DFT results

[r2SCAN + T-matrix and Boltzmann transport] zinc-blende GaAs in F-43m, F atom occupying an As lattice site, neutral, off-site F, vacancy–interstitial-like, defect concentration 1×10²⁰ cm⁻³ (remark: this method missed its lab check): lattice thermal conductivity (LTC) at T = 200 K = 26.0 W/m·K, lattice thermal conductivity (LTC) at T = 400 K = 16.0 W/m·K, lattice thermal conductivity (LTC) at T = 600 K = 11.8 W/m·K
[PBEsol (partly with r2SCAN force constants) + T-matrix and Boltzmann transport] ZnInGaO4 in R3m, vacancy on O's site, ordered model, (1 Ga + 3 Zn)-coordinated O site, charge +2, no free-carrier scattering, 1e20 defects/cm³, averaged over directions (remark: the same calculation in r2SCAN missed its lab check on dopants that give free carriers; the defect's scattering is probably a little low; the real, disordered material conducts heat much less well; a lower structure may have been missed; this charge state may not be the stable one): lattice thermal conductivity (LTC) at T = 200 K = 26.8 W/m·K, lattice thermal conductivity (LTC) at T = 400 K = 12.8 W/m·K, lattice thermal conductivity (LTC) at T = 600 K = 8.51 W/m·K